At the rev-vdW-DF2 level, GaSeTe [P1, No. 1] shows an enthalpy of formation of -0.3 eV atom⁻¹.
At the rMS-RPBEl level, BaAu2SnTe3Se [P1, No. 1] (remark: doubtful: it includes the strain energy of another functional's geometry) shows an enthalpy of formation of -0.6 eV atom⁻¹.
According to GGA-PBEsol, HgSn3TeSe3 [Amm2, No. 38] has an enthalpy of formation of -0.3 eV atom⁻¹.
According to HSE, TaCoNiGa [P-42m, No. 111] (remark: doubtful: it includes the strain energy of another functional's geometry) has an enthalpy of formation of -0.4 eV atom⁻¹.
According to MACE-MPA-0 (machine-learned potential), Cu3BiSe4 [P-43m] has an enthalpy of formation of -0.2 eV atom⁻¹.
According to r²SCAN, ordered Cd0.375Hg0.625Se0.5Te0.5 [R3m, No. 160] has an enthalpy of formation of -0.4 eV atom⁻¹.
At the TM level, Nb2Rh3 [I4/mmm, No. 139] (remark: doubtful: it includes the strain energy of another functional's geometry) shows an enthalpy of formation of -0.4 eV atom⁻¹.
At the SOGGA level, FePtPdCo [I-4m2, No. 119] shows an enthalpy of formation of -0.1 eV atom⁻¹.